DFT (PBEsol) run on TiReS2Se2, sheet finished: mean nearest-neighbour distance = 2.411 Å, thickness between the outermost atoms = 3.195 Å, lattice parameter a = 3.224 Å, lattice constant b = 5.672 Å, average Ti-site bond length (6 nearest neighbors) = 2.467 Å
DFT (PBEsol) run on Pt3In2 [P63/mmc], -2.25% [0001] uniaxial strain, lateral dimensions fixed finished: mean nearest-neighbour distance = 2.720 Å, minimum first-shell distance around In = 2.702 Å, d_max from In to its first coordination shell = 2.884 Å
DFT (PBEsol) run on ZnCdGa4O8 [F-43m], under biaxial strain of -4.5% in the (001) plane, other dimensions fixed finished: mean nearest-neighbour distance = 1.940 Å, minimum first-shell distance around Zn = 1.941 Å, d_max from Zn to its first coordination shell = 1.941 Å
DFT (PBEsol) run on Ga4PSb3 [Pmm2], on the lattice of In4PSb3 finished: mean nearest-neighbour distance = 2.672 Å, average Ga-site bond length (4 nearest neighbors) = 2.756 Å
PBE+D3(BJ) run on HfO2 [P-3m1], +5.4% shear strain between [11-20] and [0001] finished: mean nearest-neighbour distance = 2.098 Å, minimum first-shell distance around Hf = 2.098 Å, d_max from Hf to its first coordination shell = 2.099 Å
rev-vdW-DF2 run on WMo3Se6Te2 [P3m1], +2% [1-100] uniaxial strain, lateral dimensions fixed finished: mean nearest-neighbour distance = 2.579 Å, minimum first-shell distance around Se = 2.545 Å, d_max from Se to its first coordination shell = 2.575 Å
DFT (PBEsol) run on IrCoSi2 [P21], +2% [100] uniaxial strain, lateral dimensions fixed finished: mean nearest-neighbour distance = 2.374 Å, minimum first-shell distance around Co = 2.334 Å, d_max from Co to its first coordination shell = 2.914 Å
DFT (PBE) run on E-phase TiNiSi, under biaxial strain of +3% in the (100) plane, other dimensions fixed finished: mean nearest-neighbour distance = 2.454 Å, minimum first-shell distance around Ni = 2.365 Å, d_max from Ni to its first coordination shell = 2.935 Å
DFT (PBEsol) run on TiO2-II [Pbcn], +2% [010] uniaxial strain, lateral dimensions fixed finished: mean nearest-neighbour distance = 1.875 Å, minimum first-shell distance around O = 1.875 Å, d_max from O to its first coordination shell = 2.118 Å
DFT (PBEsol) run on Ga3Al3NAs5 [Pm], +2.4% [001] uniaxial strain, lateral dimensions fixed finished: mean nearest-neighbour distance = 2.286 Å, minimum first-shell distance around Al = 1.934 Å, d_max from Al to its first coordination shell = 2.453 Å
DFT (PBEsol) run on MgCd2MnS4 [Pm], [100]–[001] shear strain: +3.6% finished: mean nearest-neighbour distance = 2.433 Å, minimum first-shell distance around Cd = 2.506 Å, d_max from Cd to its first coordination shell = 2.525 Å
DFT (PBE) run on Pb2HfZrO6 [P4/mmm], cell parameters taken from Ba2HfZrO6 finished: mean nearest-neighbour distance = 2.280 Å, average Pb-site bond length (12 nearest neighbors) = 2.982 Å
DFT (PBE) run on YIn2GaO6 [R3], cell parameters taken from ScIn2GaO6 finished: mean nearest-neighbour distance = 2.046 Å, average Y-site bond length (6 nearest neighbors) = 2.269 Å
DFT (LDA) run on SnS2 [I-42d], [001]–[110] shear strain: +1.2% finished: mean nearest-neighbour distance = 2.399 Å, minimum first-shell distance around Sn = 2.399 Å, d_max from Sn to its first coordination shell = 2.403 Å
r²SCAN+D3(BJ) run on AuScO2 [P4/mmm], cell parameters taken from AuAlO2 finished: mean nearest-neighbour distance = 2.004 Å, average Sc-site bond length (4 nearest neighbors) = 1.794 Å
DFT (PBEsol) run on ZrWC2 [P-6m2], under biaxial strain of +2.4% in the (0001) plane, other dimensions fixed finished: mean nearest-neighbour distance = 2.262 Å, minimum first-shell distance around Zr = 2.392 Å, d_max from Zr to its first coordination shell = 2.392 Å
PBE+D3(BJ) run on Mo3ReS8 [P-6m2], [1-100]–[11-20] shear strain: +4.5% finished: mean nearest-neighbour distance = 2.382 Å, minimum first-shell distance around S = 2.382 Å, d_max from S to its first coordination shell = 2.417 Å
DFT (PBEsol) run on NaCl-type GdS, under biaxial strain of +3% in the (11-20) plane, other dimensions fixed finished: mean nearest-neighbour distance = 2.802 Å, minimum first-shell distance around Gd = 2.802 Å, d_max from Gd to its first coordination shell = 2.843 Å
DFT (r2SCAN) run on Hf4Ni7Ge6 [Im-3m], +4.5% biaxial strain in the (001) plane, other dimensions held finished: mean nearest-neighbour distance = 2.569 Å, minimum first-shell distance around Ni = 2.463 Å, d_max from Ni to its first coordination shell = 2.604 Å
DFT (PBEsol) run on Ba2TiPbO6 [Amm2], -4.5% uniaxial strain along [100], other dimensions held finished: mean nearest-neighbour distance = 2.087 Å, minimum first-shell distance around Ti = 1.821 Å, d_max from Ti to its first coordination shell = 1.857 Å
DFT (r2SCAN) run on Nb3VO8 [Cmmm], +2.4% uniaxial strain along [001], other dimensions held finished: mean nearest-neighbour distance = 2.013 Å, minimum first-shell distance around V = 2.006 Å, d_max from V to its first coordination shell = 2.108 Å
DFT (PBEsol) run on CoNi4Al5 [P4/mmm], +1% [100] uniaxial strain, lateral dimensions fixed finished: mean nearest-neighbour distance = 2.478 Å, minimum first-shell distance around Al = 2.467 Å, d_max from Al to its first coordination shell = 2.487 Å
DFT (r2SCAN) run on ScCuSTe [Pmm2], -3% [001] uniaxial strain, lateral dimensions fixed finished: mean nearest-neighbour distance = 2.451 Å, minimum first-shell distance around S = 2.318 Å, d_max from S to its first coordination shell = 2.433 Å
DFT (PBEsol) run on TiN [P63/mmc], on the lattice of MoN finished: mean nearest-neighbour distance = 2.155 Å, average Ti-site bond length (6 nearest neighbors) = 2.155 Å